Simulation summary

According to r2SCAN, Ti$_3$Mn$_2$Ga (space group P4/mmm) has an average imaginary part of the interband relative permittivity (800–2500 nm) of 24.
According to r²SCAN+rVV10, BaPd$_2$Bi (space group Pmmn) has an average imaginary part of the interband relative permittivity (800–2500 nm) of 13.
According to r2SCAN, Ti$_3$Ni$_2$Cu$_3$ (space group P$\bar{6}$2m) has an average imaginary part of the interband relative permittivity (800–2500 nm) of 44.
According to r2SCAN, Y$_2$Rh$_3$Sb (space group P6$_3$/mmc) has an average imaginary part of the interband relative permittivity (800–2500 nm) of 35.